Simulation summary

Crystal, Space group, Case, Functional, Remark, Result, experiment
WReSeS3, -, "sheet, -2% uniaxial strain along a shortest lattice vector", LDA, doubtful, work function Φ 4.49 eV, -
hexagonal Gd2O2S, P-3m1, -, r2SCAN, -, net magnetic moment μ 2.80 μB per atom, -
Mn2Ni3Au3, Pmmm, -, HSE06, -, calculated energy band gap 0.00 eV, -
Cu2AlGaO4, R-3m, -, HSE12s, -, calculated direct band gap 4.255 eV; hole conductivity effective mass (directional harmonic mean) 2.425 m_0; arithmetic mean of the Voigt and Reuss shear moduli 73.12 GPa; VRH Young's modulus 193.7 GPa; single-crystal elastic constant C11 296.1 GPa; single-crystal elastic constant C12 91.69 GPa, -
hexagonal AlBBaF₂O₃, P6₃/m, pressure: 4 GPa, r2SCAN, -, average electron effective mass 0.46 m_0, -
cubic IrMo₃N, Pm3̄m, lattice parameters set to Cr₃IrN values, AM05, -, density of states within about 0.2 eV of the Fermi energy 0.653 states/eV per atom, -
tetragonal Fe₂Ga₄Sc, I4/mmm, pressure: 8 GPa, PBEsol, -, density of states within about 0.2 eV of the Fermi energy 0.594 states/eV per atom; spin polarization around the Fermi energy -3.32 %; largest atomic spin magnetic moment 1.614 Bohr magnetons, -
orthorhombic Al₂CoGa, Cmcm, -, PET-OMat-S (machine-learned potential), -, arithmetic mean of the Voigt and Reuss shear moduli 57.35 GPa; VRH Young's modulus 145.1 GPa; ν (Hill average) 0.265; longitudinal sound velocity v_l (polycrystalline) 5.828 km/s; transverse sound velocity v_t of the polycrystalline aggregate 3.296 km/s; θ_D from elastic constants 449.0 K, -
rhombohedral ordered Cs₁.₅K₁.₅Sb, R3̄m, -, MACE-MPA-0 (machine-learned potential), -, B_0 7 GPa, -
orthorhombic AlCu₂Ga₂NiTi₃, Amm2, -, r2SCAN, -, density of states within about 0.2 eV of the Fermi energy 0.565 states/eV per atom, -
Cs2NaP, P63/mmc, on the lattice of Rb2NaP, SevenNet-0 (machine-learned potential), -, arithmetic mean of the Voigt and Reuss shear moduli 6.32 GPa; VRH Young's modulus 17.26 GPa; single-crystal elastic constant C11 27.84 GPa; single-crystal elastic constant C12 19.74 GPa; single-crystal elastic constant C13 18.26 GPa; single-crystal elastic constant C33 25.25 GPa, -
rhombohedral Br₂H₂Se₂TiZr, R3m, biaxially strained by -1.5% in the (0001) plane, evGW0@PBEsol, -, calculated energy band gap 2.73 eV, -
alpha-PbO2-type germanium oxide, Pbcn, biaxially strained by -1% in the (010) plane, HSE06, -, longest Ge–neighbour distance in the first coordination sphere 1.937 Å; ε_⊥ (normal to the (010) plane) 0.806 %, -
hexagonal IrNi₅, P6̄2m, pressure: 8 GPa, AM05, -, density of states within about 0.2 eV of the Fermi energy 1.597 states/eV per atom; spin polarization around the Fermi energy -50.00 %; largest atomic spin magnetic moment 0.681 Bohr magnetons, -
SiO2, P21/c, -, r2SCAN, -, lowest zone-center optical phonon frequency (negative if imaginary) 27.55 cm^-1; ε_∞ (isotropic average) 2.357; orientationally averaged refractive index in the long-wavelength limit 1.535, "SiO2 (amorphous): electronic permittivity = 2.13, refractive index = 1.46 (infrared)"
orthorhombic NiSc₃, Cmcm, biaxially strained by -3% in the (001) plane, BLYP, -, density of states within about 0.2 eV of the Fermi energy 1.340 states/eV per atom, -
monoclinic In₄S₄Si, Cc, under uniaxial strain of -1% in the [010] direction, SevenNet-l3i5 (machine-learned potential), -, strain energy per atom 0.108 meV/atom; uniaxial normal stress (compression negative) -0.131 GPa, -
LaPdAs, I41md, -, r2SCAN, -, arithmetic mean of the Voigt and Reuss shear moduli 35.78 GPa; VRH Young's modulus 95.94 GPa; single-crystal elastic constant C11 151.9 GPa; single-crystal elastic constant C12 67.55 GPa; single-crystal elastic constant C13 71.99 GPa; single-crystal elastic constant C33 179.6 GPa, -
AgZn5, F-43m, -, PBEsol, -, lowest zone-center optical phonon frequency (negative if imaginary) -31.21 cm^-1, -
orthorhombic lead metagermanate (PbGeO₃), Pmmn, -, rev-vdW-DF2, -, heat of formation -1.36 eV per atom, -
rhombohedral AlAsGa₆Sb₆, R3m, pressure: 2 GPa, r2SCAN, -, unit cell dimension a 4.253 Å; c 72.88 Å; crystallographic density D_x 5.459 g/cm³; nearest-neighbor distance averaged over all atoms 2.585 Å; smallest first-neighbour distance of arsenic 2.438 Å; longest As–neighbour distance in the first coordination sphere 2.553 Å, -
tetragonal Sr₄Zn, I4/mmm, biaxially strained by +2.4% in the (100) plane, PET-OMAD-S (machine-learned potential), -, strain energy per atom 5.462 meV/atom; mean biaxial stress (tension positive) 0.840 GPa, -
RuP, Pnma, at 4 GPa, TPSS, -, calculated energy band gap 0.00 eV, -
tetragonal O₈Si₂SnZr, I4̄, biaxially strained by -1.5% in the (001) plane, r2SCAN, -, lowest photon energy hν with α ≥ 10 μm⁻¹ 4.681 eV; R at 589 nm 11.53 %; n at 589 nm 2.028; extinction coefficient at 589 nm 0.000; n at 193 nm 2.334; extinction coefficient at 193 nm 0.444, -
orthorhombic CdHg₂S₄Zn, Ama2, -, PBEsol, doubtful: the gap is so narrow that the bands may be inverted, hole conductivity effective mass (directional harmonic mean) 0.115 m_0, -
hexagonal IrSr₃, P6₃22, -, r2SCAN, -, average volume per atom 40.6 Å^3/atom, -
trigonal S₈W₂Zr, P3̄m1, -, rev-vdW-DF2, -, calculated energy band gap 0.72 eV, -
trigonal S₂Se₄TiZr₂, P3̄m1, -, HSE06, -, calculated direct band gap 0.491 eV, -
orthorhombic CoCu, Pmma, -, r2SCAN, -, density of states within about 0.2 eV of the Fermi energy 0.572 states/eV per atom; mean carrier speed at the Fermi energy 4.019 10⁵ m/s; spin polarization around the Fermi energy -48.20 %; largest atomic spin magnetic moment 1.966 Bohr magnetons, -
cubic CoGaNb₆, Pm3̄, -, SCAN, -, density of states within about 0.2 eV of the Fermi energy 0.954 states/eV per atom; spin polarization around the Fermi energy 32.35 %; largest atomic spin magnetic moment 1.309 Bohr magnetons, -
AgCu2GaTe4, I-42m, +1% biaxial strain in the (001) plane, r2SCAN, -, density of states within about 0.2 eV of the Fermi energy 0.597 states/eV per atom; strain energy per atom 0.720 meV/atom; mean biaxial stress (tension positive) 0.462 GPa, -
Cs2PtTe2, Immm, -, OFR2, doubtful: it includes the strain energy of another functional's geometry, heat of formation -0.90 eV per atom, -